beta-quartz silicon dioxide, +1.5% equibiaxial strain in (0001), other strain components zero by PBE -> computed VBM–CBM gap 5.37 eV; vs expt.: unstrained SiO2 (amorphous): band gap 8.9 eV (approximate)
trigonal Ni2PCl (space group P3m1, #156) by PET-OMat-S (machine-learned potential) -> Voigt–Reuss–Hill shear modulus 16.81 GPa, aggregate Young's modulus Y (VRH) 46.51 GPa, c11 69.68 GPa, c12 46.08 GPa, c13 63.57 GPa, c33 195.4 GPa